We ran HISS on a Ga dangling bond (backed by three N) with added NH2 near the interface of Si3N4 on the polar faces of Al0.25Ga0.75N (0.6 Å into the Al0.25Ga0.75N from interface 1, the metal face, (0001), of Al0.25Ga0.75N against Si3N4) (remark: one site in one model; the site was built around H, so may be tight; a lower structure may be missing; the passivant also bonds to other atoms; its depth differs with its charge; not checked against measurements) and found that its passivation energy with atoms taken from or released to N₂ and H₂ molecules, EF at mid-gap of Al₀.₂₅Ga₀.₇₅N (negative exothermic) is -2.32 eV and its defect passivation reaction energy from NH₃ evolving 1/2 H₂, exothermic negative, EF at midgap of Al₀.₂₅Ga₀.₇₅N is -1.09 eV.